Simulation summary

half-Heusler LiAlSi, (110) surface plane
functional: DFT-r2SCAN
WF: 3.90 eV

Hf2IrAl3 (space group P21/m, #11), (013) surface plane
functional: DFT-r2SCAN
WF: 4.45 eV

Ge3Se4 (space group R-3m, #166), (0001) surface plane
functional: r2SCAN+D3
WF: 5.20 eV

ScMgAl2 (space group P4/mmm, #123), (101) surface plane
functional: r2SCAN+rVV10
WF: 3.73 eV

LaSn3 (lanthanum tristannide) (space group R-3m, #166), (02-21) surface plane
functional: DFT (LDA)
WF: 3.89 eV

Bi3Ti3O11 (space group Pn-3, #201), (111) surface plane
functional: DFT-PBEsol
WF: 5.78 eV

Sc3SiS2 (space group Immm), (130) surface
functional: DFT-r2SCAN
WF: 3.42 eV

TaW2Si6 (space group I4/mmm, #139), (107) surface plane
functional: DFT-r2SCAN
WF: 4.54 eV

Mo2CrSi2B6P12 (space group C2), (001) surface, no spin
functional: DFT-r2SCAN
WF: 4.68 eV

In9O8 (space group Fm-3m, #225), (311) surface plane
functional: DFT-r2SCAN
WF: 4.33 eV

Pd2AgCd (space group I4/mmm, #139), (100) surface plane
functional: DFT-r2SCAN
WF: 4.54 eV

Sr4La5C18 (space group C2/m, #12), (203) surface plane
functional: DFT-r2SCAN
WF: 2.22 eV

TaBeSi (space group P63/mmc), (11-24) surface
functional: DFT-r2SCAN
WF: 4.48 eV

CdCr2Te3 (space group I-4m2, #119), (100) surface plane
functional: r2SCAN+rVV10
WF: 4.95 eV

Sc4Ru2ZnAl (space group P4/mmm, #123), (111) surface plane
functional: DFT-r2SCAN
WF: 3.57 eV

YSiF (space group P4/nmm), (101) surface
functional: DFT-r2SCAN
WF: 3.06 eV